formula; case; method; remark; result
reaction Ir(CH2CHCHCH2)(Cp)* + O* → Ir(CH2CHCHCH2)* + cyclo[CH(O)CHCHCHCH]* on Ir(211) precovered with 7.7 O per nm²; 1.82 nm² cell; harmonic transition-state theory on RPBE//rev-vdW-DF2; "the path's real top is probably higher; only an estimate, as no saddle converged; may be too fast, as any rise to the separated fragments isn't counted"; "log10(kf/s⁻¹) at 200 °C, per site at unit coverages -12.2; log10(kf/s⁻¹) at 300 °C, per site at unit coverages -7.6; log10(kf/s⁻¹) at 400 °C, per site at unit coverages -4.4"
reaction Rh(MeCp)* → Rh* + (MeCp)* on Rh(100); -; harmonic transition-state theory on optB88-vdW//rev-vdW-DF2; "the same calculation in rev-vdW-DF2 missed its lab check on barriers; a ligand is bound by another atom than usual; an adsorbate's ring lies on the surface, and has nearly left its metal"; "log10(kf/s⁻¹) at 200 °C 11.1; log10(kf/s⁻¹) at 300 °C 11.4; log10(kf/s⁻¹) at 400 °C 11.6"
reaction Ru(CH3)Cp(CO)2* → Ru(CH2)Cp(CO)2* + H* on Ru(0001) precovered with 10.1 H per nm²; 1.59 nm² cell; harmonic transition-state theory on RPBE//rev-vdW-DF2; "the search may have missed a lower arrangement of the layer; may be too fast, as any rise to the separated fragments isn't counted"; "log10(kf/s⁻¹) at 200 °C 7.9; log10(kf/s⁻¹) at 300 °C 8.8; log10(kf/s⁻¹) at 400 °C 9.4; common logarithm of the reaction probability per surface collision from the gas phase at 300 °C, layer blocking not included -10.7"
the reaction (CH3)3CNH2* → (CH3)3CNH* + H* on Mo(110) precovered with 1.7 C6H6 per nm²; 1.75 nm² cell; harmonic transition-state theory on rev-vdW-DF2; "this method missed its lab check on clean surfaces' barriers; may be too fast, as any rise to the separated fragments isn't counted"; "log10(kf/s⁻¹) at 200 °C 6.9; log10(kf/s⁻¹) at 300 °C 7.9; log10(kf/s⁻¹) at 400 °C 8.6"
reaction Ni(Me-amd)2* → Ni(Me-amd)* + Me-amd* on Al/Ni-terminated NiAl(110) precovered with 5.5 C2H5 per nm²; 1.64 nm² cell, Me-amd: N,N'-dimethylacetamidinate; harmonic transition-state theory on rev-vdW-DF2; "this method missed its lab check on clean surfaces' barriers; the layer rearranges into a lower form than its reference; the barrier may be far too high, as the path may not begin at the reactant's lowest pose; counts from the reactant's rearranged layer; the top may be too high, as its layer is in a higher form than the reactant's; the search may have missed a lower arrangement of the layer; the barrier may be far too high, as the top wasn't joined to the reactant; getting through the layer probably has a higher barrier; no saddle, as the path falls straight to the products; may be too fast, as any rise to the separated fragments isn't counted"; "log10(kf/s⁻¹) at 200 °C -3.3; log10(kf/s⁻¹) at 300 °C -1.4; log10(kf/s⁻¹) at 400 °C -0.1"
Al(C2H5)2I* → Al(C2H5)I* + C2H5* on the Al/Cu-terminated θ-CuAl2(101) surface; -; harmonic transition-state theory on optB88-vdW//rev-vdW-DF2; "the same calculation in rev-vdW-DF2 missed its lab check on barriers; a bond is so stretched that an adsorbate may be little more than its pieces; the barrier may be far too high, as the path may not begin at the reactant's lowest pose; no saddle was found on the path"; "log10(kf/s⁻¹) at 200 °C 7.2; log10(kf/s⁻¹) at 300 °C 8.2; log10(kf/s⁻¹) at 400 °C 8.9"